Calculated properties

Compound & Space group & Case & Method & Remark & Result & lab value \\
\hline
Hf$_2$BSe & R3m & - & AM05 & - & computed band gap 0.00 eV & - \\
ordered Cs$_{0.5}$K$_{0.5}$AgTe & P$\bar{3}$m1 & - & PET-OMAD-S (machine-learned potential) & without LO-TO splitting & highest zone-center phonon frequency 141 cm-1 & - \\
Ti$_2$AlN & R3m & - & r2SCAN+rVV10 & - & density of states within about 0.2 eV of the Fermi level 0.438 states/eV per atom; mean Fermi velocity 3.845 10⁵ m/s; Drude plasma energy (mean over directions) 3.895 eV; Drude plasma energy (in the basal plane) 4.289 eV; Drude plasma energy (along c) 2.951 eV; resistivity times mean free path, ρλ (mean over directions) 14.18 10⁻¹⁶ Ω m² & - \\
BaAgSn & P$\bar{6}$m2 & - & MS2 & - & density of states within about 0.2 eV of the Fermi level 0.513 states/eV per atom; mean Fermi velocity 4.788 10⁵ m/s & - \\
orthorhombic tridymite (silicon(IV) oxide) & C222$_1$ & -2% equibiaxial strain in (100) & TASK & - & computed band gap 8.80 eV & unstrained SiO2 (amorphous, fused silica): band gap 9.0 eV (298 K) \\
Ti4Ga3 & P6/mmm & - & SevenNet-0 (machine-learned potential) & - & formation energy -0.37 eV/atom & - \\
HfPt2Cu & I4/mmm & - & r2SCAN & - & resistivity times mean free path, ρλ (in the basal plane) 19.60 10⁻¹⁶ Ω m²; resistivity times mean free path, ρλ (along c) 8.314 10⁻¹⁶ Ω m² & - \\
Ti$_2$InN & R3m & - & HSE06 & - & density of states within about 0.2 eV of the Fermi level 0.414 states/eV per atom; mean Fermi velocity 3.834 10⁵ m/s & - \\
Pb$_2$ZnSn$_3$Se$_6$ & C2/m & - & PBEsol & - & bulk modulus 43 GPa & - \\
FeCo$_4$Ge$_3$ & P4/mmm & - & r2SCAN & without LO-TO splitting & highest zone-center phonon frequency 287 cm-1 & - \\
La3YAs4 & Cmmm & - & PBEsol & - & formation energy -1.54 eV/atom & - \\
K2TeO3 & P321 & - & r2SCAN & - & hole mass (harmonic mean over directions) 3.030 m_e & - \\
Cu3Au-type Ni$_3$In & - & ε = +2% along [110], all other strain components zero & r2SCAN & - & density of states within about 0.2 eV of the Fermi level 0.698 states/eV per atom; mean Fermi velocity 2.915 10⁵ m/s; spin polarisation near the Fermi level -63.56 %; largest spin moment on one atom 0.367 μB; energy relative to the unstrained cell 4.441 meV/atom; uniaxial stress, positive in tension 5.414 GPa & - \\
FePtNi$_{10}$ & C2/m & - & PBEsol & - & formation energy -0.04 eV/atom & - \\
BeHg$_2$Te$_3$ & P3m1 & - & AK13 & doubtful & mean electronic relative permittivity 10.26; long-wavelength refractive index (mean over directions) 3.204 & - \\
SnBi$_2$S$_2$Te$_2$ & R3m & - & HSE06 & - & computed band gap 0.17 eV & - \\
ordered AlP$_{0.75}$As$_{0.25}$ & P3m1 & - & PBEsol & - & computed band gap 1.55 eV & - \\
Y$_2$Au$_2$Sn & Immm & - & r2SCAN+rVV10 & - & density of states within about 0.2 eV of the Fermi level 0.652 states/eV per atom & - \\
Th3Se3H3IBr2 & Cm & - & rVV10 & - & computed band gap 2.48 eV & - \\
Sn$_3$S$_2$Se$_4$ & P$\bar{3}$m1 & +4.5% equibiaxial strain in (0001) & HSE12s & - & computed smallest direct gap 1.218 eV & - \\
NbVW & P3m1 & - & PBEsol & - & resistivity times mean free path, ρλ (mean over directions) 5.766 10⁻¹⁶ Ω m²; resistivity times mean free path, ρλ (in the basal plane) 5.734 10⁻¹⁶ Ω m²; resistivity times mean free path, ρλ (along c) 5.833 10⁻¹⁶ Ω m²; Poisson's ratio (Hill average) 0.389; longitudinal speed of sound in a polycrystal 5.055 km/s; transverse speed of sound in a polycrystal 2.158 km/s & - \\
LaIr$_3$B$_2$ & P6/mmm & - & PBEsol & - & density of states within about 0.2 eV of the Fermi level 0.381 states/eV per atom & - \\
GaVO4 & C2/m & - & HSE12 & - & hole mass (harmonic mean over directions) 1.661 m_e; shear modulus (Hill average) 62.04 GPa; Young's modulus (Hill average) 162.5 GPa; highest zone-centre vibration of the computed cell 1029 cm⁻¹; Poisson's ratio (Hill average) 0.309; longitudinal speed of sound in a polycrystal 7.033 km/s & - \\
ordered Ba$_{0.5}$Sr$_{0.5}$Te & P4/mmm & -1% [001] uniaxial strain & HSE06 & - & computed band gap 2.37 eV & - \\
MnCuAl & P4/nmm & - & LDA (VWN) & - & density of states within about 0.2 eV of the Fermi level 0.650 states/eV per atom & - \\
TiNbVW & F$\bar{4}$3m & at 4.5 gigapascals & r2SCAN+D3(BJ) & - & density of states within about 0.2 eV of the Fermi level 1.536 states/eV per atom; mean Fermi velocity 4.037 10⁵ m/s & - \\
Sb$_2$SSe$_2$ & C2/m & - & MACE-MPA-0+D3(BJ) (machine-learned potential) & doubtful: it relaxed to a cell whose proportions differ from the given one's by over 8% & bulk modulus 21 GPa & - \\
La$_2$PtMgN & P4/mmm & - & PBEsol & - & density of states within about 0.2 eV of the Fermi level 0.515 states/eV per atom; shear modulus (Hill average) 47.06 GPa; Young's modulus (Hill average) 120.7 GPa; elastic constant C11 163.3 GPa; elastic constant C12 61.10 GPa; elastic constant C13 53.99 GPa & - \\
barium hexafluoropalladate(IV) (BaPdF$_6$) & Fm$\bar{3}$m & - & r2SCAN & - & lowest optical phonon at the zone centre (negative if imaginary) -31.31 cm⁻¹; mean electronic relative permittivity 2.196; long-wavelength refractive index (mean over directions) 1.482; birefringence (extraordinary less ordinary index) 0.000 & - \\
Cs3O4F & I4/mmm & - & HSE06 & - & formation energy -1.02 eV/atom & - \\
ordered Cs$_{1.5}$Rb$_{0.5}$AuP & Pm & - & r2SCAN+D4+SOC & - & computed smallest direct gap 0.994 eV & - \\
NbWV$_2$Ge$_2$ & P4mm & - & r2SCAN & - & formation energy -0.24 eV/atom & - \\